Computed values

Within HSE06 at r²SCAN's lattice, an interstitial oxygen atom neighboring a substitutional platinum dopant in c-Si (defect charge +1, Cs point symmetry) is found to have an average distance between the defect O and its 2 neighbouring Si atoms in a supercell of 64 lattice sites sampled at a single k-point of 1.616 Å.